Calculated properties

Task: estimate the r2SCAN ΔSCF on r2SCAN+rVV10 geometries result for a surface Mo atom (bonded to 10 Mo, and to Cl and Ge of the adsorbate; 0.1 Å above the adsorbate-free surface's top heavy atom; one of 3 alike) beside reacted GeCl4 (split into Ge (on Mo) and 4 × Cl (on Mo)) on bare Mo(110) (coverage 0.89 per nm²) (remark: its lab check passed, but had no case like this; other products may be lower).
Answer: core-level Mo 3d5/2 binding energy (from the Fermi level, calibrated to one measured line) 227.84 eV, core-level Mo 3d5/2 binding-energy shift (relative to the substrate's own line) -0.05 eV, initial-state part of the Mo 3d5/2 shift (relative to the substrate's own line) 0.06 eV and final-state (screening) part of the Mo 3d5/2 shift (relative to the substrate's own line) -0.11 eV